{"formula": "tetragonal Y₂W₂O₇", "sg": "I4₁/a, no. 88", "case": "(123) facet", "xc": "r²SCAN+U", "surface energy [J m-2]": 1.5}
{"formula": "Hf4Ge5Se5", "sg": "I4/mmm", "xc": "r²SCAN+rVV10", "ΔHf [eV per atom]": -0.9}
{"formula": "monoclinic Ba₃PtZrSe₃S₃", "sg": "Cc, no. 9", "xc": "r2SCAN", "net spin moment [Bohr magnetons per atom]": 0.0}
{"formula": "tetragonal CaGdAlO₄", "sg": "I4mm, no. 107", "xc": "r2SCAN", "ΔHf [eV per atom]": -3.5}
{"formula": "tetragonal Ba₂GeN₂", "sg": "P4₂/mbc, no. 135", "case": "elements: metals", "xc": "r2SCAN", "energy cost of the most favourable interchange of two atoms of different species [eV]": 3.13}
{"formula": "LiRhSi2O6", "sg": "C2/c", "case": "(110) surface", "xc": "r2SCAN", "ionization energy [eV]": 7.4}
{"formula": "Ba2BiO2(AsO4)", "sg": "Cmc21", "case": "(110) surface", "xc": "r2SCAN", "surface energy [J m-2]": 0.6}
{"formula": "rhombohedral LaB₂C", "sg": "R3̄m, no. 166", "case": "(011̄5) facet", "xc": "PBEsol", "surface energy [J m-2]": 1.5}
{"formula": "NiNbO3", "sg": "P-1", "xc": "r²SCAN+rVV10", "net spin moment [Bohr magnetons per atom]": 0.0}
{"formula": "cubic Cd₂Cr₃IrS₈", "sg": "P4₃32, no. 212", "xc": "r2SCAN", "crystallographic density Dx [g/cm3]": 5.09, "formation energy with respect to competing phases [meV/atom]": 12, "cohesive energy [eV per atom]": 4.00}
{"formula": "tetragonal Mn₂As", "sg": "P4/nmm, no. 129", "case": "(001) facet, slab: large", "xc": "RPBE", "remark": "relaxed again to a volume 8% smaller than its try's", "Ead of C using RPBE [eV]": 3.55, "Ead of O using RPBE [eV]": 1.05, "ΔE_C* − ΔE_O* (RPBE) [eV]": 2.50}
{"formula": "Rb2MgHfO2F4", "sg": "P4/mmm", "xc": "r2SCAN", "formation energy with respect to competing phases [meV/atom]": 79}
{"formula": "monoclinic Zr₃Sn₇O₂₀", "sg": "P2/c, no. 13", "xc": "HSE06", "net spin moment [Bohr magnetons per atom]": 0.0}
{"formula": "hexagonal Sr₃Ca₃RhPd₂", "sg": "P6̄, no. 174", "xc": "r2SCAN", "elastic shear modulus [GPa]": 17, "E [GPa]": 44}
{"formula": "monoclinic HgZn₃O₄", "sg": "C2, no. 5", "xc": "r²SCAN+rVV10", "atomic volume [Å³/atom]": 13}
{"formula": "rhombohedral Ca₆Zr₇Ti(BO₃)₁₄", "sg": "R3̄, no. 148", "xc": "HSE06", "computed VBM–CBM gap [eV]": 2.0}
{"formula": "trigonal Nb₄Sn₂C₃", "sg": "P3̄m1, no. 164", "xc": "r²SCAN+rVV10", "ΔHf [eV per atom]": -0.5}
{"formula": "SrPr2Al2O7", "sg": "I4/mmm", "xc": "HSE06", "remark": "4f levels left out", "computed VBM–CBM gap [eV]": 4.6}
{"formula": "Zr5Sb2", "sg": "Ibam", "case": "elements: metals", "xc": "r2SCAN", "energy cost of the most favourable interchange of two atoms of different species [eV]": 1.65}
{"formula": "monoclinic Sr₂PaN₃", "sg": "C2/m, no. 12", "xc": "r2SCAN", "ΔHf [eV per atom]": -1.5}
{"formula": "RbB4CN3", "sg": "Pccn", "xc": "r2SCAN", "ΔHf [eV per atom]": -1.0}
{"formula": "BaCaNi3Ge2", "sg": "Pmma", "xc": "r2SCAN", "atomic volume [Å³/atom]": 20}
{"formula": "ZrTi2N", "sg": "Cmmm", "case": "(021) surface", "xc": "r2SCAN", "surface energy [J m-2]": 2.3}
{"formula": "Sc2WB3", "sg": "Cmcm", "xc": "r2SCAN", "net spin moment [Bohr magnetons per atom]": 0.0}